Computed values

Zn2Ti3N (space group P4_132, No. 213), (001)-oriented surface, 8.4 Å film by HSE06 hybrid DFT (remark: doubtful: it includes the strain energy of another functional's geometry) → surface energy 2.16 J/m²
GaMo2C MAX phase, Si_C center, 1 in 8 by vdW-DF3-opt2 → density of states within about 0.4 eV of the Fermi level 0.559 states/eV per atom
Tl3Cs2Cl5 (space group C2/m, No. 12), (010)-oriented surface, 6.8 Å film by HSEsol → theoretical smallest direct gap 3.762 eV
LaAs2 (space group P2_1/c, No. 14), (001)-oriented surface, 5.1 Å film by DFT-LDA → surface energy 1.13 J/m²
Y2Pt4NiAl3 (space group P-4m2), neutral Pt vacancy (site 3 of 3), 30-atom cell, from the pure elements by r²SCAN+SOC → formation energy 2.76 eV
AuCuO2 (space group I4_122, No. 98) by r2SCAN meta-GGA → density of states within about 0.4 eV of the Fermi level 0.472 states/eV per atom
ordered InTe0.5Se0.25S0.25 (space group R3m, No. 160), P_Te center (site 2 of 2), 1 in 8 by rVV10 → theoretical gap between filled and empty levels 0.000 eV
ScRh2NiB (space group P4/mmm), neutral Sc vacancy, 30-atom cell by r2SCAN meta-GGA → mean outward shift of the defect site's first shell of neighbours 0.016 Å, largest shift of a host atom 0.049 Å
In2Au3Pd (space group C2/m, No. 12), (100)-oriented surface, 5.9 Å film by HSE06 hybrid DFT → density of states within about 0.2 eV of the Fermi level 0.241 states/eV per atom
NaCsTe (space group P4/nmm, No. 129), (100)-oriented surface, 10.5 Å film by DFT-LDA (remark: doubtful: it includes the strain energy of another functional's geometry) → surface energy 0.30 J/m²
NaCdAs (space group F-43m), (110) surface, 9.2 Å film by HISS (remark: doubtful: it includes the strain energy of another functional's geometry) → surface energy 0.37 J/m²
Mg2Ta2O7 (space group P-1), (010) surface, 15.4 Å film by HSE06 hybrid DFT → mean distance to the nearest neighbour 1.912 Å, distance between the film's outermost nuclei 14.25 Å, shortest distance between two atoms 1.825 Å
FeMn2Hf3 (space group P4/mmm, No. 123) by GGA-PBEsol → lowest optical phonon at the zone centre (negative if imaginary) 68.92 cm⁻¹
Ga2In5P2As5 (space group Cm, No. 8), Pb_In center (site 1 of 5), 1 in 20 by r²SCAN+rVV10 → theoretical gap between filled and empty levels 0.000 eV
Mo2HfS6 (space group P-31m, No. 162) by r²SCAN+D3(BJ) → volume 18.8 Å³ per atom
AuNaTe (space group P6_3/mmc, No. 194), Zn_Au center, 1 in 8 by PBEsol+D3(BJ) (remark: doubtful: it includes the strain energy of another functional's geometry) → substitution energy 0.28 eV
Pd9CuZn2 (space group P4/mmm), Ga substituting for Zn, 1 in 8 by r2SCAN meta-GGA → substitution energy -0.48 eV
NiYSiN (space group P4/nmm, No. 129), (100)-oriented surface, 3.6 Å film by GGA-PBEsol → surface energy 1.69 J/m²
SrLaGa2 (space group P21/m) by rMS-RPBEl → theoretical band gap 0.00 eV
ordered InTe0.5Se0.5 (space group P-3m1, No. 164) by r²SCAN+D3(BJ) → hole mass (harmonic mean over directions) 0.178 m_e
Hf3WAl8 (space group Cm) by r2SCAN meta-GGA → density of states within about 0.4 eV of the Fermi level 0.447 states/eV per atom
TlKSe3 (space group Cmc2_1, No. 36), (110)-oriented surface, 18.0 Å film by HSE06 hybrid DFT → theoretical smallest direct gap 1.565 eV
Cd2GeAs4 (space group Pnma), V substituting for Cd, 1 in 8 by HSE06 hybrid DFT (remark: doubtful: the k-points may have missed a band edge, or a crossing of bands) → theoretical widest gap near the Fermi level 0.879 eV, theoretical gap between filled and empty levels 0.879 eV
CuAgMg4 (space group I422, No. 97), (100)-oriented surface, 13.0 Å film by GGA-PBEsol → surface energy 1.07 J/m²
TiNiSi-type CoMnGe, (001)-oriented surface, 14.0 Å film by HSE06 hybrid DFT → work function 4.40 eV
TaSi7C8 (space group R3m, No. 160) by BLYP → density of states within about 0.4 eV of the Fermi level 0.138 states/eV per atom
VRh3 (space group Pm-3m), Zr substituting for V, 1 in 8 by r2SCAN meta-GGA → lattice constant a 3.799 Å, mean distance from the doped site to its 12 nearest neighbours 2.754 Å, change in volume per atom 1.617 %
Ga4BAs4Sb (space group R3m, No. 160), Va_As^{0} center (site 1 of 4), 40-atom cell by DFT-LDA → theoretical gap between filled and empty levels 0.000 eV
Sn3Pd4Mg2 (space group C2/m, No. 12) by HSE06 hybrid DFT → theoretical band gap 0.00 eV
Nb2MgS4 (space group Pnnm, No. 58) by GGA-PBEsol (remark: doubtful) → electron effective mass 0.54 electron masses
In2Cu (space group I4_1/acd, No. 142), Cu_In^{0} center (10-fold site), 24-atom cell, In-rich by r²SCAN+SOC (remark: doubtful: it includes the strain energy of another functional's geometry) → formation energy 1.12 eV
Si4C (space group R-3m, No. 166), (11-20)-oriented surface, 3.5 Å film by AM05 → work function 4.50 eV